Nb8O9N7 in P1, (-121) surface / BEEF-vdW, on RPBE's structures / adsorption energy ΔE_ads of CO calculated with the BEEF-vdW functional: -0.63 eV